Simulation summary

We ran HSE06 on r2SCAN geometries on an O atom (bonded to 1 In and 3 Ga; to 1 In and 2 Ga without the defect; 3.33 Å from the defect) at an O vacancy holding one H (charge -1; as H on metal; the missing O was bonded to 1 In and 2 Ga; nearest metals Ga at 1.7 Å, In at 1.8 Å, Ga at 2.3 Å, Ga at 3.2 Å and Ga at 3.3 Å) in amorphous In-Ga-Zn oxide (In:Ga:Zn = 1:4:1) (remark: such values missed their lab check; a learned potential made the glass; metals trap two of the electrons, and in HSE06 such forms are almost never as stable as charge +1) and found that its ¹⁷O quadrupolar coupling constant C_Q is 2.88 MHz.
We ran r2SCAN on an O atom (bonded to 3 In and 1 Zn; 2.45 Å from the defect) at interstitial H (charge -1; as H on metal; nearest metals Zn at 1.6 Å, In at 2.3 Å, In at 2.5 Å, Zn at 2.8 Å and In at 3.1 Å) in a-InZnO (In:Zn = 1:2) (remark: such values missed their lab check; a learned potential made the glass; the structure isn't a minimum in HSE06; usually not the lowest form at this charge; includes a lasting rearrangement of the glass) and found that its ¹⁷O quadrupolar coupling constant C_Q is 1.76 MHz and its η (EFG) is 0.71.